First-principles data

We ran r2SCAN on Nb₇Ir₂₂Zn₇ [#47] and found that its density is 16.91 g/cm³, its energy above competing phases is 49 meV/atom, its cohesive energy is 6.42 eV/atom and its states at Fermi level is 0.34 per eV per atom.
When LaY(BO₃)₂ [#148] is calculated with r2SCAN, the density is 4.45 g/cm³, the energy above competing phases is 39 meV/atom and the cohesive energy is 7.04 eV/atom.
We ran r2SCAN on Zn₄GaAlAs₂Se₄ [#5] and found that its density is 5.00 g/cm³, its energy above competing phases is 24 meV/atom and its cohesive energy is 3.07 eV/atom.
We ran r2SCAN on Ba₄BeO₅ [#4] and found that its density is 5.61 g/cm³, its energy above competing phases is 154 meV/atom and its cohesive energy is 5.30 eV/atom.
When HgScIO₆ [#149] is calculated with r²SCAN+rVV10, the density is 6.62 g/cm³, the energy above competing phases is -4 meV/atom and the cohesive energy is 3.96 eV/atom.
We ran r2SCAN on WOs₃Ir₃ [#176] and found that its density is 22.11 g/cm³, its energy above competing phases is 26 meV/atom, its cohesive energy is 7.86 eV/atom and its states at Fermi level is 0.49 per eV per atom.
We ran r2SCAN on Mg₁₁As₄Se₅ [#166] and found that its density is 3.80 g/cm³, its energy above competing phases is 66 meV/atom and its cohesive energy is 3.21 eV/atom.
We ran r2SCAN on Bi2TeO6 [P212121] and found that its density is 7.83 g/cm³, its energy above competing phases is -21 meV/atom and its cohesive energy is 3.91 eV/atom.
When Li₂Ni₇O₈ [#164] is calculated with r²SCAN+U, the density is 6.08 g/cm³ and the energy above competing phases is 6 meV/atom.
When double perovskite NaBa₂IO₆ is calculated with r²SCAN+rVV10, the density is 6.06 g/cm³, the energy above competing phases is -89 meV/atom and the cohesive energy is 4.50 eV/atom.
We ran r²SCAN+rVV10 on perovskite SrSnO₃ [#62] and found that its density is 6.42 g/cm³, its energy above competing phases is -51 meV/atom and its cohesive energy is 5.32 eV/atom. In the lab, it shows a density of 6.434 g/cm³ (perovskite, from unit-cell volume).
When gamma-Sn₃N₄ is calculated with r2SCAN, the density is 7.41 g/cm³, the energy above competing phases is 96 meV/atom and the cohesive energy is 4.02 eV/atom. In experiments on it, the density is 7.42 g/cm³ (γ, spinel).